[HSEsol] Cu2ZnSiSSe3 in Cm: computed band gap = 1.7 eV
[DFT (LDA)] Ca2Mg3Ag in P63/mmc: computed band gap = 0.0 eV
[evGW@r2SCAN] MgBaSi in No. 62: computed band gap = 0.3 eV
[rev-vdW-DF2] YScAg4 in Cmmm, (100) surface, 7.6 Å film: computed band gap = 0.0 eV
[HISS+SOC] Ca5Ag4Zn, (101) film, about 7 Å thick ({510} on the underlying cubic axes): computed band gap = 0.0 eV
[hybrid DFT (HSE06)] (11-20) PtRbCsC2 surface in No. 156, 11.0-Å-thick slab: computed band gap = 1.3 eV
[PBEsol+SOC] ScCr2Te4 in C2/m, (001) surface, 6.1 Å film: computed band gap = 0.0 eV
[DFT (r2SCAN)] MgCd3Zn2Se6 in Cm: computed band gap = 1.5 eV
[HSEsol] Cr9W3Mo in No. 160: computed band gap = 0.0 eV
[hybrid DFT (HSE06)] (101) MoZr5 surface in No. 123, 12.7-Å-thick slab: computed band gap = 0.0 eV
[hybrid DFT (HSE06)] Al8PtNiCo4Ru2 in No. 139: computed band gap = 0.0 eV
[DFT (PBEsol)] Sc2HfGe2 in P4/mbm, (100) surface, 7.1 Å film: computed band gap = 0.0 eV
[r2SCAN+SOC] Ta3W2Mo3 in Immm, (010) surface, 4.5 Å film: computed band gap = 0.0 eV
[DFT (r2SCAN)] W5Mo4, (100) film, about 9 Å thick, with Co for the outermost W: computed band gap = 0.0 eV
[hybrid DFT (HSE06)] (11-20) MnLaSbO6 surface in No. 149, 7.7-Å-thick slab: computed band gap = 3.1 eV
[AM05] (110) In3PtSc4 surface in No. 123, 11.4-Å-thick slab: computed band gap = 0.0 eV